Calculated properties

(110)-oriented silicon with hydrogen surface termination outside the reaction site, those unreacted Si-H bonds that were held in place (9 per cell) around the step GeH3* → GeH* + H2(g) (at two bonded surface atoms (Ge-GeH3 and Ge-H)), 1.3 nm² cell | finite-field PBEsol (remark: not checked against measurements; each bond is taken as a local mode) | pre-reaction IR intensity summed over their stretching modes, with the field perpendicular to the surface: 54 km/mol
hydroxylated α-cristobalite SiO2(101) (single silanols, 4.9 OH/nm²), those unreacted O-H bonds that were held in place (4 per cell) around the step Zn-O-H* + Hf(NMe2)4 → Zn-O-Hf(NMe2)3* + HNMe2 (earlier: ZnMe2 binds at O-H and loses Me as CH4, then H2O replaces the grafted group's Me with OH, releasing CH4), 1.6 nm² cell | finite-field PBEsol (remark: not checked against measurements; each bond is taken as a local mode) | pre-reaction IR intensity summed over their stretching modes, with the field perpendicular to the surface: 26 km/mol
4H-SiC(0001), with one OH on each top Si atom, those unreacted O-H bonds that were held in place (3 per cell) around the step O-H* + MoO2Cl2 → O-MoO2Cl* + HCl, 1.0 nm² cell | finite-field PBEsol (remark: not checked against measurements; an idealized termination; the product may have lower forms; each bond is taken as a local mode) | ΣI_IR of their stretches (after the step, E ∥ surface normal): 17 km/mol
hydroxylated monoclinic HfO2(-111), with 2.3 terminal OH and 2.3 bridging OH per nm², those unreacted O-H bonds that were held in place (3 per cell) around the step O-H* + Hf(OMe)4 → O-Hf(OMe)3* + MeOH, 1.3 nm² cell | finite-field PBEsol (remark: not checked against measurements; the product may have lower forms; each bond is taken as a local mode) | ΣI_IR of their stretches (after the step, E ∥ surface normal): 31 km/mol
amorphous InGaZnO4 with 6.9 OH per nm², those unreacted O-H bonds that were held in place (2 per cell) around the step O-H* + O-SiH2(NEt2)* → (O)2SiH2* + HNEt2 (earlier: SiH2(NEt2)2 binds at O-H and loses NEt2 as HNEt2), 1.2 nm² cell | finite-field PBEsol (remark: not checked against measurements; one small patch, and a learned potential made the glass; each bond is taken as a local mode) | pre-reaction IR intensity summed over their stretching modes, with the field perpendicular to the surface: 23 km/mol
hydroxylated α-Al2O3(0001) surface with 15.3 bridging OH groups per nm², those unreacted O-H bonds that were held in place (17 per cell) around the step O-H* + SiMe2(NMe2)2 → O-SiMe2(NMe2)* + HNMe2, 1.4 nm² cell | finite-field PBEsol (remark: not checked against measurements; the product may have lower forms; each bond is taken as a local mode) | ΣI_IR of their stretches (after the step, E ∥ surface normal): 63 km/mol
β-Si3N4(0001) with 6.0 NH2 and 6.0 NH per nm², those unreacted N-H bonds that were held in place (19 per cell) around the step N-H* + Si(nPr)Cl3 → N-Si(nPr)Cl2* + HCl, 1.5 nm² cell | finite-field PBEsol (remark: not checked against measurements; each bond is taken as a local mode) | pre-reaction IR intensity summed over their stretching modes, with the field perpendicular to the surface: 193 km/mol